- Bi₂S₃ (C2/c): r2SCAN+rVV10 net magnetization 0.00 μB per atom
- AlYF₆ (Fm-3m): DFT (r2SCAN) net magnetization 0.00 μB per atom
- MgAg₂Se₂ (P-42m): DFT (r2SCAN) net magnetization 0.00 μB per atom
- Ti₃Ge (Pm-3m): DFT (r2SCAN) net magnetization 0.00 μB per atom
- ZnTmCsTe₃ (Cmcm): DFT (r2SCAN) (remark: 4f moments left out) net magnetization 0.00 μB per atom
- Rh₂LaB₂C (I4/mmm): DFT (r2SCAN) net magnetization 0.00 μB per atom
- Li4Rh2GaPb (I-42d): DFT (PBE) net magnetization 0.00 μB per atom
- CrMnTlO₄ (P1): r2SCAN+rVV10 (remark: the magnetic order is undecided) net magnetization 0.29 μB per atom